crystal; space group; system; theory; remark; result
Ga2NiHf6; P-62m, No. 189; -; PBEsol with spin–orbit coupling; -; "Tc (μ* = 0.10) 4.3 K; Tc (μ* = 0.16) 2.5 K"
L10 GaMn; P4/mmm, No. 123; 600 K; r²SCAN; "metallic, and in good metals electrons carry most of the heat; by PBEsol, their part is 37 W/(m K) at 300 K; the lattice part leaves out scattering by electrons, so may be too high"; "κL along a 6.6 W/(m K); κL,b 6.6 W/(m K); lattice thermal conductivity along the c axis 6.2 W/(m K)"